{"compound": "an adatom of Si on free-standing monolayer 1T-HfS2", "method": "HSE06", "remark": "such sites, shapes and spins missed their lab check", "out-of-plane height of Si above the monolayer's outer atomic plane in the +1 charge state [Å]": 1.26, "Si Bader charge, charge state +1 [e]": 1.28, "N_↑ − N_↓ (q = 0) [μ_B]": 0.0, "nearest-neighbor Si–S distance in charge state 0 [Å]": 2.44, "out-of-plane height of Si above the monolayer's outer atomic plane in the 0 charge state [Å]": 1.21, "Si Bader charge, charge state 0 [e]": 0.78}